Calculated properties

Compound & Space group & System & Theory & Emission FWHM at room temperature for electron capture in charge state 0 [eV] \\
\hline
CaBi$_2$O$_4$ & C2/m & oxygen self-interstitial (O$_{i}$) & r2SCAN with HSE06 band edges & 0.51 \\